First-principles data

A top Al atom (originally bonded to 6 F) carrying 2 N2H4 on 6-coordinate surface site on α-AlF₃(011̄2) (in-plane supercell area: 1.92 nm2) was studied in r²SCAN+rVV10 (remark: a state may be metastable), where its Bader charge of the Al atom equals 2.61 e, its total Bader charge of the ligands equals 0.10 e, its outward displacement of the Al atom equals 1.40 Å, its length of the Al atom's shortest bond to the surface equals 1.83 Å and its number of the Al atom's remaining bonds to the surface equals 3.